DFT results

bare molybdenum(110), inhibitor layer of thiophene (bound by thiophene → C4H4S*), 1.54 nm² cell, 0.7 molecules per nm² by r2SCAN+rVV10 => mean C–Mo bond distance between adsorbate and surface 2.32 Å, mean S–Mo bond distance between adsorbate and surface 2.50 Å, average Bader partial charge of the largest surface-bound fragment of a molecule -1.62 e, change in the cell's dipole moment from the uninhibited surface (positive if its positive end points outward) 0.34 e Å